DFT results

Al(CH$_{3}$) on Ru(10$\bar{1}$5)
functional: rev-vdW-DF2
minimum adsorbate–surface Al–Ru distance: 2.63 angstrom
Al-C bond length of the adsorbed species: 1.98 angstrom
C-H bond length of the adsorbed species: 1.10 angstrom

MgO(100) (clean surface), C atom (in C5H7O2; bonded to O and 2 C; one of 2 alike) of reacted acetylacetone (enol) (split into C5H7O2 (on Mg) and H (on O)), at a coverage of 0.71/nm²
functional: HSE06 ΔSCF on r²SCAN+rVV10 geometries
remark: other products may be lower; less sure, as electrons probably drifted into a level that the hole pulls down
C 1s XPS binding energy referred to the vacuum level of the surface before adsorption and calibrated to a single measured peak: 291.31 eV

SiO$_{2}$ (amorphous, ordinary density, from bond switching), one Kr atom, TS geometry at one supercell's bottleneck, ringed by 7 Si and 7 O atoms and centred 2.27 Å from the nearest atom of the empty host, with a closest Kr–O contact of 2.65 Å
functional: r²SCAN+rVV10
remark: the glass is a bond-switching model
q$_{Bader}$(Kr): 0.02 e
greatest distance moved by any atom of the glass: 0.45 angstrom
strain energy E$_{strain}$ of the host glass: 0.52 eV

a C vacancy near the interface of SiO2 on 4H-SiC(1-100), 5.6 Å into the 4H-SiC from interface 1, at a site bonded to 4 Si
functional: HSE06
remark: one site in one model; a metastable level; not converged with the cell's size; an unsure charge correction; this method missed its lab check; includes rebonding
optical transition level for charge -1 → -2 above E$_{V}$ of 4H-SiC: 3.38 eV
ionic relaxation energy in charge state -2 after a vertical transition from charge state -1: 1.16 eV
configuration coordinate displacement ΔQ for the -1/-2 transition: 11.6 amu^½ Å

NiAl(110) (clean surface), Al atom (bonded to 3 C, and to 2 Ni and Al of the surface) of intact adsorbed AlEt3, at a coverage of 1.08/nm²
functional: PBEsol ΔSCF on r²SCAN+rVV10 geometries
remark: its lab check passed, but had no case like this; its calibration, in a metal, may not carry over
Al 2p3/2 core-level binding energy (CLBE, Fermi-level reference, aligned to one measured peak): 72.31 eV

zinc-blende SiGe, fluorine interstitial defect (F$_{i}$), an ordered alloy, charge 0, spin 1/2, about Cs symmetry, nucleus: Si with 4 Ge at 2.38 to 2.40 Å, 5.51 Å from the atom with the most spin, mean of 2 alike
functional: DD-PBE0 on HSE06 geometries
remark: this charge is never the stable one
spin-up minus spin-down electron count in the atom's Voronoi cell: 0.023 electrons

OH-terminated a-InGaZnO$_{4}$ (rearranged) after substitution of F for 6.9 OH per nm², removal of one surface atom as GaF3(g), 1.16 nm² supercell
functional: rev-vdW-DF2//r²SCAN+rVV10
remark: not checked against measurements; an upper bound; one patch of a glass that a learned potential made
removal energy at the easiest site found, with any ligands taken from the surface: 5.33 eV

the gas-phase dissociative ionization e⁻ + NbF2Cl → NbF2 + Cl⁺ + 2 e⁻
functional: r²SCAN-D4//ωB97X-D3(BJ)
remark: not checked against measurements
thermochemical onset at 0 K: 17.46 eV

gas-phase dissociative electron attachment e⁻ + PhOMe → OPh⁻ + CH3, parent molecule: anisole
functional: ωB97M-V//ωB97X-D3(BJ)
remark: not checked against measurements
thermochemical onset at 0 K: 0.53 eV

Ge-I, substitutional titanium (TiGe), lowest formation energy configuration for each q
functional: HSE06
isotropic elastic dipole in charge state 0 (positive for lattice expansion): 3.3 eV

amorphous WO$_{3}$ with an OH density of 4.1 nm⁻², as a model of native W oxide, reaction Ru(dmpd)2 → C14H21Ru* + H* (by C-H scission; Ru(dmpd)2 = bis(2,4-dimethylpentadienyl)ruthenium), surface cell area 1.46 nm²
functional: rev-vdW-DF2//r²SCAN+rVV10
remark: not checked against measurements; one patch of a glass that a learned potential made
reaction energy from the separated reactants to the adsorbed products, with the surface annealed: 0.61 eV

adlayer of WCp on Si-terminated tetragonal WSi2(112), supercell area of 1.66 nm²
functional: r²SCAN+rVV10//rev-vdW-DF2
remark: not checked against measurements
average formation energy per adsorbed species at 0.6 per square nanometre, referred to solid tungsten and the gases CH$_{4}$ and H$_{2}$: 4.31 eV
average formation energy per adsorbed species at 1.2 per square nanometre, referred to solid tungsten and the gases CH$_{4}$ and H$_{2}$: 4.34 eV
average formation energy per adsorbed species at 1.8 per square nanometre, referred to solid tungsten and the gases CH$_{4}$ and H$_{2}$: 4.33 eV
average formation energy per adsorbed species at 2.4 per square nanometre, referred to solid tungsten and the gases CH$_{4}$ and H$_{2}$: 4.37 eV
average formation energy per adsorbed species at 3.0 per square nanometre, referred to solid tungsten and the gases CH$_{4}$ and H$_{2}$: 4.63 eV
average formation energy per adsorbed species at 3.6 per square nanometre, referred to solid tungsten and the gases CH$_{4}$ and H$_{2}$: 4.88 eV

aqueous conversion of [Hf(C4H4O6)(H2O)6]²⁺ (square antiprismatic, singlet, ligand bound by 1 alcohol O and 1 carboxyl O, protonated at alcohol O and carboxyl O) to [Hf(C4H5O6)(OH)(H2O)6]²⁺ (dodecahedral, singlet, ligand bound by 1 carboxyl O, protonated at alcohol O ×2 and carboxyl O), balanced by liquid water; ligand, in any protonation state: L-tartrate
functional: r²SCAN-D4/SMD//B3LYP-D4 with no outer waters
remark: not checked against measurements
standard Gibbs free energy change at 25 °C: 16.7 kJ/mol

GaN (space group #186), ordered alloy with Fe on 1 of 8 Ga sites, wurtzite-type, uncharged Ga$_{7}$FeN$_{8}$ cell in space group P3m1, [0001] tensile loading with all other stresses relaxed to zero
functional: r²SCAN
minimum Ga–N distance at maximum stress among atoms that are neighbors in the unstrained crystal: 1.95 angstrom
max. Ga-N interatomic distance at max. stress (zero-strain neighbor list): 2.26 angstrom
minimum Fe–N distance at maximum stress among atoms that are neighbors in the unstrained crystal: 1.98 angstrom
max. Fe-N interatomic distance at max. stress (zero-strain neighbor list): 2.19 angstrom

PF adsorbed on Co/Si-terminated CoSi(100)
functional: rev-vdW-DF2
q$_{Bader}$(ads): -0.42 e
adsorption-induced work function shift Δφ for a surface area of 1.17 nm² per adsorbate: 0.33 eV
highest harmonic vibrational frequency of the adsorbate: 682 cm^-1

Cu (space group #225), Ru-S pair (Ru on Cu's site and S on Cu's site), periodic simulation cell of 108 sites
functional: RPBE on rescaled r²SCAN geometries
remark: the same calculation in r2SCAN missed its lab check on indium's pairs in Cu and Ag
binding energy E$_{b}$ in the most energetically favorable arrangement identified (positive values indicate attraction): 0.203 eV

h-BN (space group P63/mmc), Cl on N's site
functional: G0W0 from r²SCAN + r²SCAN+rVV10 relaxation energies
remark: a charge may not be stable; the host's gap may be too narrow; not converged with the cell's size; not checked against measurements
(+/0) defect level above the top of the valence band: 2.32 eV

bare (111) face of iridium, reaction BuSH → SBu* + H* (by S-H scission; BuSH = butanethiol), in-plane cell area 1.02 nm², pressure of the gas 10 Pa
functional: transition-state theory on rev-vdW-DF2//r²SCAN+rVV10
remark: this method missed its lab check on sticking probabilities
log10 of the net turnover frequency in s⁻¹ at 150 °C, neglecting competing reactions: 4.4
log10 of the net turnover frequency in s⁻¹ at 250 °C, neglecting competing reactions: 4.4
log10 of the net turnover frequency in s⁻¹ at 350 °C, neglecting competing reactions: 4.3
log10 of the net turnover frequency in s⁻¹ at 450 °C, neglecting competing reactions: 4.3

O_i in a-In-Zn-O (In:Zn = 2:1), at a site where it rests at charge 0 as a peroxide ion, with O bonded to Zn at 2.02 Å, In at 2.31 Å, and O bonded to In at 2.12 Å, Zn at 2.15 Å, Zn at 2.16 Å, Fermi level at the conduction band minimum, against ½O2
functional: r²SCAN
remark: a learned potential made the glass; not checked against measurements, and a related check on crystals missed; one site in one model
formation energy in charge state 0: 0.67 eV
formation energy in charge state -2: -0.06 eV

amorphous Si$_{3}$N$_{4}$, surface groups: 4.3 NH$_{2}$/nm² + 4.3 NH/nm², reaction WF6 → WF5* + F* (opening one of the surface's Si-N bonds), surface cell area 1.16 nm²
functional: r²SCAN+rVV10
remark: its edge-sharing tetrahedra may be unusually reactive; one patch of a glass that a learned potential made; the slab has a lower form
length of the new W-N bond in the product: 1.89 angstrom
length of the new F-Si bond in the product: 1.60 angstrom

H-passivated Si(100)-2×1 with each dimer atom bonded to one H, (cyclopentadienyl)trimethoxohafnium adsorbed, surface cell area 1.18 nm²
functional: transition-state theory on ωB97M-V//r²SCAN+rVV10
remark: not checked against measurements
log10[k$_{des}$,mol (s⁻¹)] at 150 °C: 12.6

amorphous InGaZnO_x (In/Ga/Zn molar ratio 2/2/1), 14 Zn atoms, quenched structure 1, no defects
functional: r²SCAN with semicore states
remark: such values missed their lab check; a learned potential made the glass
mean abs(C_Q) of Zn-67 over all sites: 21.6 MHz
mean absolute ⁶⁷Zn quadrupolar coupling constant C_Q over the 11 sites coordinated by 4 O atoms: 23.8 MHz
mean absolute ⁶⁷Zn quadrupolar coupling constant C_Q over the 3 sites coordinated by 5 O atoms: 13.5 MHz

gas-phase dissociation MeCp⁻ → C6H6⁻ (SMILES CC1=CC=C[C]1) + H, parent molecule: methylcyclopentadienyl radical
functional: ωB97M-V//ωB97X-D3(BJ)
remark: not checked against measurements
E$_{diss}$ at 0 K: 4.87 eV

gaseous GaClBr, name: bromochlorogallium
functional: binary-encounter-Bethe (BEB) theory on Hartree-Fock orbitals with an ωB97M-V threshold
remark: not checked against measurements
peak value of the total electron ionisation cross-section Q$_{ion}$: 9.91 Å²
E(σ$_{max}$) for electron-impact ionization: 66 eV